Computed values

WIrO4 [Cmmm], Cr substituting for W, 1 in 4 / GGA-PBEsol / near-Fermi-level density of states (DOS, window half-width ≈ 0.4 eV) 0.356 states/eV per atom / spin polarization near the Fermi level 11.11 % / total magnetic moment per cell 1.632 Bohr magnetons / maximum atom-resolved spin moment 2.327 Bohr magnetons
TaNb7N8 [P-6m2] / HSE12s / near-Fermi-level density of states (DOS, window half-width ≈ 0.4 eV) 0.142 states/eV per atom / energy relative to the composition-weighted average of NbN and TaN in their P63/mmc forms -2.505 meV/atom
Ba2Bi [I4/mmm], Bi-site Sn, 1 of 10 replaced / rev-vdW-DF2 (remark: doubtful: the average over energy may be far from the value at the Fermi level itself, and can even change the other way) / near-Fermi-level density of states (DOS, window half-width ≈ 0.4 eV) 0.568 states/eV per atom
Nb2Cr3Al [R-3m], neutral Al on the Cr site, 24 atoms/cell / HSE / near-Fermi-level density of states (DOS, window half-width ≈ 0.4 eV) 0.515 states/eV per atom
Ge4SiC [I-4m2], neutral Si-on-Ge antisite (next to 2 Ge and 2 Si), 30-atom cell / GFN1-xTB (tight binding) / near-Fermi-level density of states (DOS, window half-width ≈ 0.4 eV) 0.079 states/eV per atom
V2W4CN5 [P3m1] / r2SCAN+SOC / near-Fermi-level density of states (DOS, window half-width ≈ 0.4 eV) 0.353 states/eV per atom
MgScPdNi [F-43m], neutral Pd on the Ni site, 32 atoms/cell / GAM / near-Fermi-level density of states (DOS, window half-width ≈ 0.4 eV) 0.673 states/eV per atom
BaCo2S3 [Cmcm], Se substituting for S (4-fold site), 1 in 12 / GGA-PBEsol (remark: doubtful: it relaxed to a cell whose proportions differ from the given one's by over 8%) / near-Fermi-level density of states (DOS, window half-width ≈ 0.4 eV) 0.768 states/eV per atom / spin polarization near the Fermi level 2.92 % / total magnetic moment per cell 7.823 Bohr magnetons / maximum atom-resolved spin moment 0.854 Bohr magnetons
Ti2PtAl3 [P63/mmc] / HSE / near-Fermi-level density of states (DOS, window half-width ≈ 0.4 eV) 0.321 states/eV per atom / spin polarization near the Fermi level -9.15 % / maximum atom-resolved spin moment 1.229 Bohr magnetons
Pd3Cd [P63/mmc] / HSE / near-Fermi-level density of states (DOS, window half-width ≈ 0.4 eV) 0.569 states/eV per atom / Hill shear modulus 31.10 GPa / modulus of elasticity (Hill average) 86.82 GPa / C11 178.8 GPa / C12 144.3 GPa / C13 91.67 GPa
NbTaW7 [Fmm2] / WC / near-Fermi-level density of states (DOS, window half-width ≈ 0.4 eV) 0.413 states/eV per atom
ZrIn2Ga [I4/mmm], neutral Ga vacancy, 36 atoms/cell / r²SCAN / near-Fermi-level density of states (DOS, window half-width ≈ 0.4 eV) 0.385 states/eV per atom
LaRuSi2 [P21/m], La-site Ba, 1 of 8 replaced / r2SCAN+SOC / near-Fermi-level density of states (DOS, window half-width ≈ 0.4 eV) 0.402 states/eV per atom
TiMo2Se6 [P3m1], Sb substituting for Se (site 6 of 6), 1 in 24 / mBEEF / near-Fermi-level density of states (DOS, window half-width ≈ 0.4 eV) 0.321 states/eV per atom
IrAl5 [I4/mcm], neutral Ir interstitial, 48 atoms/cell / OFR2 / near-Fermi-level density of states (DOS, window half-width ≈ 0.4 eV) 0.277 states/eV per atom
HfRhP [P31m], neutral Rh on the Hf site, 27 atoms/cell / DFT-LDA / near-Fermi-level density of states (DOS, window half-width ≈ 0.4 eV) 0.533 states/eV per atom
TaCo [P21/m] / vdW-DF2 / near-Fermi-level density of states (DOS, window half-width ≈ 0.4 eV) 0.712 states/eV per atom
Sb4Se3 [C2/m], Cl substituting for Se (site 3 of 3), 1 in 18 / LAK / near-Fermi-level density of states (DOS, window half-width ≈ 0.4 eV) 0.218 states/eV per atom
InGa3N2Sb2 [C2] / r²SCAN / near-Fermi-level density of states (DOS, window half-width ≈ 0.4 eV) 0.115 states/eV per atom
Ga6Al2N5P3 [Cm], P-site As (site 3 of 3), 1 of 6 replaced / r²SCAN / near-Fermi-level density of states (DOS, window half-width ≈ 0.4 eV) 0.031 states/eV per atom
Nb2VSi2 [P4/mbm] / HSE12s / near-Fermi-level density of states (DOS, window half-width ≈ 0.4 eV) 0.429 states/eV per atom
Nb4VRu [P4/mmm], Ru-site Cu, 1 of 4 replaced / r²SCAN / near-Fermi-level density of states (DOS, window half-width ≈ 0.4 eV) 0.991 states/eV per atom
CsCl-type cobalt monoaluminide, Al-site Hg, 1 of 16 replaced / LDA (VWN) / near-Fermi-level density of states (DOS, window half-width ≈ 0.4 eV) 0.509 states/eV per atom
Ta3NbC4 [R-3m], Ta-site Ti (site 3 of 3), 5.56% Ti doping / GGA-PBEsol / near-Fermi-level density of states (DOS, window half-width ≈ 0.4 eV) 0.326 states/eV per atom